RbPbI2Br (P4/mmm), at 1.5 GPa
functional: DFT-r2SCAN
density ρ: 4.697 g/cm³
⟨dNN⟩: 3.238 Å
minimum Pb–neighbor distance d_min: 2.878 Å